DFT results

crystal & symmetry & functional & remark & energy relative to the composition-weighted average of TaW$_2$B$_4$ and TaW$_2$Ga$_4$ in their Immm forms [meV/atom] \\
\hline
monoclinic Ta$_2$W$_4$Ga$_7$B & C2 & PBEsol & doubtful: the cell and its end members may not have kept one structure & 190.4 \\
monoclinic Ta$_2$W$_4$GaB$_7$ & C2 & PET-OMAD-S (machine-learned potential) & doubtful: the cell and its end members may not have kept one structure & 172.9 \\